Computed values

## CdTe–ZnTe alloy (50% ZnTe) doped with P to 10^16.8 cm⁻³, grown at 750 °C, anion share 0.15 and a hydrogen partial pressure of 10^0 bar, with a post-growth anneal at 400 °C
VASP (PBEsol with hybrid band edges) results
remark: in holes, at the solubility limit
doping limit in cm⁻³ (log10): 18.26

## SnS:Na (N_Na = 10^18.3 cm⁻³, T_growth = 350 °C, anion share = 1)
HSE (33% exact exchange) defect energies in mass action results
remark: in holes, at the solubility limit
doping limit in cm⁻³ (log10): 19.25

## BAs:Be (N_Be = 10^18 cm⁻³, T_growth = 900 °C, anion share = 0.7)
Our DFT code (r2SCAN) results
remark: in holes, at the solubility limit
doping limit in cm⁻³ (log10): 19.52

## 4H-SiC, doped with 10^18.6 cm⁻³ Al, grown at 1600 °C with anion share 1 and 10^−1 bar of hydrogen
VASP (PBEsol) results
remark: hydrogen from H2 or its compound with the anion, whichever gives it the lower chemical potential; in holes, at the solubility limit
doping limit in cm⁻³ (log10): 19.63

## GaSb:Be (N_Be = 10^18.95 cm⁻³, T_growth = 600 °C, anion share = 0.5)
VASP (PBEsol with hybrid band edges) results
remark: in holes, at the solubility limit
doping limit in cm⁻³ (log10): 19.74

## 4H-SiC, doped with 10^18 cm⁻³ Al, grown at 1900 °C with anion share 0.8
Our DFT code (r2SCAN) results
remark: in holes, at the solubility limit
doping limit in cm⁻³ (log10): 20.34

## SnSe:Na (N_Na = 10^19.5 cm⁻³, T_growth = 500 °C, anion share = 1)
VASP (PBEsol with hybrid band edges) results
remark: in holes, at the solubility limit
doping limit in cm⁻³ (log10): 20.05

## BAs, doped with 10^18.9 cm⁻³ Si, grown at 825 °C with anion share 0 and 10^0 bar of hydrogen, annealed at 600 °C
Our DFT code (r2SCAN) results
remark: in holes, at the solubility limit
doping limit in cm⁻³ (log10): 18.97